crystal  space group  theory  formation energy [eV/atom]
Al$_2$AsCuTe$_2$  I-4m2  PET-OMat-S (machine-learned potential)  -0.38